Simulation summary

crystal  symmetry  functional  result
ZrCdAl2  P4/mmm  DFT (r2SCAN)  formation energy -0.4 eV/atom
KMnO2  P21/m  r²SCANh  magnetic moment 0.0 μB/atom